DFT results

ωB97M-V//ωB97X-D3(BJ) run on gas-phase ion-pair formation e⁻ + PhPO3H2 → Ph⁺ + PO(OH)2⁻ + e⁻, parent molecule: phenylphosphonic acid (remark: not checked against measurements) finished: 0 K thermochemical limit for the reaction = 10.02 eV
PBE0-D3(BJ)//ωB97X-D3(BJ) run on the gas-phase dissociative electron attachment e⁻ + SnH2(PMe3) → SnH2⁻ + PMe3 (remark: not checked against measurements) finished: 0 K thermochemical limit for the reaction = 0.07 eV
PBE0-D3(BJ)//ωB97X-D3(BJ) run on gas-phase dissociative electron attachment e⁻ + GeCl2(OMe) → GeCl2 + OCH3⁻ (remark: not checked against measurements) finished: 0 K thermochemical limit for the reaction = 0.24 eV
B2GP-PLYP-D3(BJ)//ωB97X-D3(BJ) run on the gas-phase dissociative ionization e⁻ + ZnCpMe → ZnMe + Cp⁺ + 2 e⁻ (remark: not checked against measurements) finished: 0 K thermochemical limit for the reaction = 11.28 eV
B2GP-PLYP-D3(BJ)//ωB97X-D3(BJ) run on dissociative ionization of gaseous CrI by electron impact to form Cr⁺ + I + 2 e⁻ (remark: not checked against measurements; includes a large, rough spin-orbit shift) finished: 0 K thermochemical limit for the reaction = 9.49 eV
ωB97M-V//ωB97X-D3(BJ) run on reaction HfF4(CO)(g) + e⁻ → HfF3(CO)⁺(g) + F(g) + 2e⁻ (remark: not checked against measurements) finished: 0 K thermochemical limit for the reaction = 13.81 eV
CCSD(T)//ωB97X-D3(BJ) run on the gas-phase dissociative electron attachment e⁻ + GeH(SiH3) → Ge(SiH3)⁻ + H (remark: not checked against measurements) finished: 0 K thermochemical limit for the reaction = 1.24 eV
r2SCAN-D4//ωB97X-D3(BJ) run on the gas-phase dissociative ionization e⁻ + C2F3Br → CFBr + CF2⁺ + 2 e⁻, parent molecule: bromotrifluoroethylene finished: 0 K thermochemical limit for the reaction = 14.76 eV